DFT results

Crystal; Symmetry; System; Functional; Calculated electronic band gap [eV]
monoclinic AlGaSb2O8; P2; +0.5% isotropic strain within the (001) plane; rev-vdW-DF2; 1.8
NaBa2AgBr6; R3; at 0.5 GPa; r²SCAN; 3.6
Be2CdZnTe4; I-4; -; mTASK; 3.1
trigonal TiNbSnC; P-3m1; in the unit cell of TiNbGaC; HSE; 0.0